Simulation summary

| formula | space group | theory | ΔEf [eV atom⁻¹] |
|---|---|---|---|
| monoclinic Al₂GaSc₃N₆ | No. 8 | PET-OMAD-S (machine-learned potential) | -1.41 |
| rhombohedral GaAlO₃ | No. 155 | MACE-MPA-0 (machine-learned potential) | -2.57 |